1. TiSn3S6Te2 (P3m1): HSE06+D3(BJ) (remark: without LO-TO splitting) top zone-centre optical mode 368 cm-1
2. Cs2TlInF6 (Fm-3m): PBEsol average volume per atom 20.9 A^3/atom